PBEsol run on tetragonal LaVO4, point defect Zn_V, sublattice concentration 1/6 finished: substitutional energy = 10.75 eV
r²SCAN run on cubic NaAg3HfS4 in P-43m, point defect Mg_Na, sublattice concentration 1/4 finished: substitutional energy = 1.91 eV